DFT results

According to LDA (VWN), CaCu2GeS4 [#121] has a computed Eg of 1.1 eV.